DFT results

r2SCAN+D4 gives Mo3S8Se2W2 (#156) a formation enthalpy of -0.90 eV atom⁻¹.